Calculations on an Ag_i center in α-Al2O3 (charge state 0, total spin 1/2, approximate point group C3) with HSE06 (remark: this charge is never the stable one) yield a spin population summed over all Ag atoms of 0.18 electrons, a spin population summed over all Al atoms of 0.35 electrons and a spin population summed over all O atoms of 0.47 electrons.